{"compound": "monoclinic ZrO2", "space_group": "No. 14", "system": "P replacing O (P_O), 4e lattice site, 3 Zr and 1 O in the nearest-neighbour shell, mean separation 2.21 Å, formation energies referenced to the elements in their standard phases", "method": "hybrid DFT (HSE06)", "remark": "not checked against measurements", "formation energy ΔEf with the Fermi level at the center of the bandgap [eV]": 6.08, "equilibrium charge state for a mid-gap Fermi level [e]": 5, "E_f(q = +5, EF = E_VBM) [eV]": -7.14, "E_f(q = +3, EF = E_VBM) [eV]": -1.78, "E_f(q = +1, EF = E_VBM) [eV]": 4.25, "E_f(q = -1, EF = E_VBM) [eV]": 11.29}
{"compound": "otherwise H-covered Si(110)", "system": "band of the Si-Cl stretch of Cl bonded to Si (mixed with the motion of the slab's own bonds; one mode per cell) at the reacting site after the step BCl3(g) → BCl2* + Cl* (at two bonded surface atoms (bare Si and bare Si)), 1.3 nm² cell", "method": "DFT-PBEsol", "remark": "not checked against measurements; the product may have lower forms; rough, from few k-points", "in-plane infrared intensity Ix + Iy per cell [km/mol]": 35}
{"compound": "amorphous InGaZnO4 with a surface OH density of 6.9 nm⁻²", "system": "band of the Ga-O stretch of OH bonded to Ga (mixed with the Al-C stretch of CH3 bonded to Al; the higher in wavenumber of 2 such; 2 modes per cell) at the reacting site after the step O-H* + O-AlMe2* → (O)2AlMe* + CH4 (earlier: AlMe3 monomer binds at O-H and loses Me as CH4), supercell cross-section 1.2 nm²", "method": "r2SCAN+rVV10", "remark": "not checked against measurements; one small patch, and a learned potential made the glass; noisy force constants; the product may have lower forms", "IR intensity per cell with the field normal to the surface [km/mol]": 34}
{"compound": "bare (110)-oriented tantalum surface", "system": "surface Ta atom (bonded to 10 Ta, and to 3 C and N of the adsorbate; 0.1 Å above the adsorbate-free surface's top heavy atom) beside intact adsorbed pyridine, adsorbate coverage of 0.81 per nm²", "method": "RPBE ΔSCF on r2SCAN+rVV10 geometries", "remark": "its lab check passed, but had no case like this", "binding energy of the Ta 4f7/2 photoemission line (zero at the Fermi level, calibrated using one measured line) [eV]": 22.14, "XPS chemical shift of Ta 4f7/2 from the substrate component [eV]": 0.57}
{"compound": "non-crystalline Ga-Zn oxide of metal composition Ga:Zn = 2:1", "system": "Ga atom (bonded to 4 O; to 5 O without the defect; 3.42 Å from the defect) at an O vacancy (charge +2; the missing O was bonded to 2 Ga and 1 Zn; nearest metals Ga at 2.3 Å, Ga at 2.5 Å, Ga at 2.6 Å, Zn at 3.1 Å and Ga at 3.4 Å)", "method": "DFT (r2SCAN)", "remark": "not checked against measurements; a learned potential made the glass; without the cell's charged background, about 0.2 eV higher per unit of positive charge; with the core hole its sign may differ", "initial-state gallium 1s core-electron binding energy minus its mean value in the film without defects [eV]": 0.10, "Ga 1s binding energy shift without final-state effects, relative to the same atom in the absence of the defect [eV]": -0.05}
{"compound": "non-crystalline In-Zn oxide of metal composition In:Zn = 1:3", "system": "quenched, defect-free, sample ID 6", "method": "HSE06 ΔSCF on r2SCAN geometries", "remark": "such values missed their lab check; a learned potential made the glass", "change in mean BE(O 1s) − mean BE(In 3d) vs. crystalline In2O3 [eV]": -0.14, "change in mean BE(O 1s) − mean BE(Zn 2p) vs. crystalline ZnO [eV]": -0.43}
{"compound": "cubic Y2O3", "space_group": "No. 206", "system": "Ca–Hf defect pair (Ca_Y–Hf_Y), ground-state structure at each charge state q", "method": "HSEsol", "remark": "the supercell may bias an open shell's anisotropy; not checked against measurements", "biaxial strain coefficient of the defect formation energy ((001) plane, tensile positive), lowest value over all orientations, charge state +1, Fermi energy at the valence-band edge [meV/%]": 31, "largest (most positive) strain derivative of the formation energy among defect orientations, (001) biaxial tension, charge state +1, Fermi level at the valence band maximum [meV/%]": 57, "lowest slope of formation energy vs. tensile strain among defect orientations, uniaxial stress along [110], charge +1, Fermi level at the valence band maximum [meV/%]": -1, "maximum strain derivative of the defect formation energy over orientations, uniaxial tension along [110], charge state +1, Fermi level at the VBM [meV/%]": 47}
{"compound": "V_O with added S near the a-HfO2/a-InGa3Zn2O8 interface", "system": "a-HfO2 side of interface 1, d = 0.2 Å", "method": "HISS", "remark": "one site in one model; includes a wider rearrangement of the stack; a lower structure may be missing; the passivant doesn't stay bonded at the defect; an unsure charge correction; not checked against measurements", "sulfur binding energy (positive when bound, relative to the free atom) for EF at the top of the valence band of amorphous InGa3Zn2O8 [eV]": 14.92, "E_bind of S (isolated-atom reference, positive = stable against loss of the atom), EF at mid-gap of amorphous InGa3Zn2O8 [eV]": 7.30}